Task: estimate the PBEsol, Reuss's bound at 300 K result for Al₂Ga₃SiSb₄ (C2, #5).
Answer: Reuss lower bound on the bulk modulus at room temperature from GGA-PBEsol 53.4 GPa

Experimentally, GaP (F-43m) has a bulk modulus of 88 GPa (293 K).
Q: What does PBEsol, Reuss's bound at 300 K give for GaP?
A: The Reuss lower bound on the bulk modulus at room temperature from GGA-PBEsol is 83 GPa.

Task: estimate the PBEsol, Reuss's bound at 300 K result for Mn₂LuB₆ (Immm, #71).
Answer: Reuss lower bound on the bulk modulus at room temperature from GGA-PBEsol 230.8 GPa

Task: estimate the PBEsol, Reuss's bound at 300 K result for rock-salt NdP.
Answer: Reuss lower bound on the bulk modulus at room temperature from GGA-PBEsol 82 GPa